First-principles data

r²SCAN predicts that Ni2Si (dinickel silicide) [Pmmn] has a permittivity at 633 nm (ε1) of -1.9 and a permittivity at 633 nm (ε2) of 20.
r²SCAN predicts that Y2AuGa [Amm2] has a permittivity at 633 nm (ε1) of -2.1 and a permittivity at 633 nm (ε2) of 17.
r²SCAN predicts that TiNi6Ga [P4/mmm] has a permittivity at 633 nm (ε1) of -16 and a permittivity at 633 nm (ε2) of 36.
r²SCAN predicts that CuAu12Zn3 [P4/mmm] has a permittivity at 633 nm (ε1) of -12 and a permittivity at 633 nm (ε2) of 3.9.
r²SCAN predicts that YSc5Zn4 [P4/mmm] has a permittivity at 633 nm (ε1) of -0.54 and a permittivity at 633 nm (ε2) of 15.
r²SCAN gives RuPd2Pt2 [R-3m] a permittivity at 633 nm (ε1) of -26 and a permittivity at 633 nm (ε2) of 24.
r2SCAN+rVV10 gives LaSn2Te4 [Cmcm] a permittivity at 633 nm (ε1) of 18 and a permittivity at 633 nm (ε2) of 19.
r²SCAN predicts that YAg [Pm-3m] has a permittivity at 633 nm (ε1) of -3.6 and a permittivity at 633 nm (ε2) of 6.2.
r²SCAN predicts that Sr2Zn5Sn3 [Ibam] has a permittivity at 633 nm (ε1) of 6.4 and a permittivity at 633 nm (ε2) of 26.
r²SCAN predicts that Y2Al2GeSi [Amm2] has a permittivity at 633 nm (ε1) of 4.6 and a permittivity at 633 nm (ε2) of 22.
r²SCAN predicts that PuAgCd [P-6m2] has a permittivity at 633 nm (ε1) of -3.1 and a permittivity at 633 nm (ε2) of 24.
r²SCAN gives BaY2Ga6 [P6/mmm] a permittivity at 633 nm (ε1) of -0.78 and a permittivity at 633 nm (ε2) of 14.